First-principles data

Calculations on O$_{8}$S$_{2}$Si (P2$_{1}$/c) (carriers: electrons) with HSE06 with spin-orbit coupling where it matters, at 300 K yield an electron density-of-states effective mass (HSE06) of 0.60 m_0. With HSE06 with spin-orbit coupling where it matters, at 300 K, we obtain for Al$_{4}$Ge$_{3}$O$_{12}$ (C2/m) an electron density-of-states effective mass (HSE06) of 0.37 m_0. Calculations on X2-Y2SiO5 (C2/c) (carriers: electrons) with HSE06 with spin-orbit coupling where it matters, at 300 K yield an electron density-of-states effective mass (HSE06) of 0.56 m_0. With HSE06 with spin-orbit coupling where it matters, at 300 K, we obtain for BeO$_{9}$Si$_{4}$ (Ccc2) an electron density-of-states effective mass (HSE06) of 0.52 m_0. Calculations on GaInO$_{3}$ (Pna2$_{1}$) with HSE06 with spin-orbit coupling where it matters, at 300 K yield an electron density-of-states effective mass (HSE06) of 0.24 m_0. With HSE06 with spin-orbit coupling where it matters, at 300 K, we obtain for magnesium silicon nitride (Pmc2$_{1}$) an electron density-of-states effective mass (HSE06) of 0.39 m_0.